Within r²SCAN, monoclinic Mo3N4 (P21/c) is found to have a formation enthalpy of -0.49 eV/atom. tetragonal carbon dioxide (P42/mnm) was studied in r2SCAN+rVV10, where its formation enthalpy equals -1.38 eV/atom. SmS (Fm-3m) was studied in r²SCAN, where its formation enthalpy equals -2.31 eV/atom. Measurements on it find a formation enthalpy of -431 kJ/mol, or -2.234 eV/atom (cubic, 298 K). Within r²SCAN, orthorhombic Sn4In2NiLu2 (Cmmm) is found to have a formation enthalpy of -0.39 eV/atom. IrTa2O7 (Pnna) was studied in r2SCAN+rVV10, where its formation enthalpy equals -2.40 eV/atom. Within rev-vdW-DF2, CsRb2I2 (P4/nmm) is found to have a formation enthalpy of -1.21 eV/atom. Within r²SCAN, triclinic GeW2O7 (P-1) is found to have a formation enthalpy of -2.09 eV/atom. PtO(NO3)2 (P21) was studied in r2SCAN+rVV10, where its formation enthalpy equals -0.30 eV/atom. trigonal Bi3InMnSc (P3m1) was studied in r2SCAN+rVV10, where its formation enthalpy equals -0.28 eV/atom. Within r2SCAN+U, CuCrTiO4 (C2/m) is found to have a formation enthalpy of -2.33 eV/atom. monoclinic SnCu2O5 (P21/c) was studied in r2SCAN+rVV10, where its formation enthalpy equals -1.09 eV/atom. monoclinic Hf2TeO6 (C2/c) was studied in r2SCAN+rVV10, where its formation enthalpy equals -2.80 eV/atom. Within r²SCAN, monoclinic Cu2W5V3 (P21/m) is found to have a formation enthalpy of -0.05 eV/atom. Within r²SCAN, rhombohedral SnHfN2 (R-3m) is found to have a formation enthalpy of -0.70 eV/atom. Within r2SCAN+rVV10, trigonal SnGaSbSe5 (P3m1) is found to have a formation enthalpy of -0.42 eV/atom. tetragonal Be4As2Te (P42/nmc) was studied in r2SCAN+rVV10, where its formation enthalpy equals -0.23 eV/atom. Within r²SCAN, W2Al4Si (C2/m) is found to have a formation enthalpy of -0.20 eV/atom. Within r2SCAN+rVV10, monoclinic copper(I) arsenide (C2/m) (non-spin-polarized) is found to have a formation enthalpy of 0.03 eV/atom. When Cu3As (phase not stated) is measured, the formation enthalpy is -11.715 kJ/mol (298.15 K). Within r2SCAN+rVV10, orthorhombic Bi3Pd3Y (Pmm2) is found to have a formation enthalpy of -0.49 eV/atom. rhombohedral CoBiSrSbO6 (R3) was studied in r2SCAN+U, where its formation enthalpy equals -1.83 eV/atom. Within r²SCAN, orthorhombic VFeCuO5 (Pnnm) is found to have a formation enthalpy of -1.82 eV/atom. Mn2Ir3O8 (P4332) was studied in r2SCAN+U, where its formation enthalpy equals -1.20 eV/atom. Within r²SCAN, tetragonal TlMnAs (P4/nmm) is found to have a formation enthalpy of -0.31 eV/atom. orthorhombic Re2RuO6 (Pbcn) was studied in r²SCAN, where its formation enthalpy equals -1.49 eV/atom. Within r²SCAN, monoclinic Ru2TiO6 (P21/c) is found to have a formation enthalpy of -1.87 eV/atom. Within r²SCAN, monoclinic GaAuSiO5 (P21/c) is found to have a formation enthalpy of -1.77 eV/atom. LaSc2NbS6 (P-1) (no spin) was studied in r2SCAN+rVV10, where its formation enthalpy equals -2.02 eV/atom. Within HSE06, Rb3AsTeS3 (Pnma) is found to have a formation enthalpy of -0.91 eV/atom. Within r2SCAN+U, triclinic PtMnNiO5 (P-1) is found to have a formation enthalpy of -1.25 eV/atom. Ag2Se (Pnma) was studied in r2SCAN+rVV10, where its formation enthalpy equals -0.11 eV/atom. Experimentally, Ag2Se (P212121) has a formation enthalpy of -38 kJ/mol (298 K). tetragonal Ag2KF6 (P4/m) was studied in r²SCAN, where its formation enthalpy equals -1.70 eV/atom. Within r²SCAN, NbWO4 (P-1) is found to have a formation enthalpy of -2.41 eV/atom.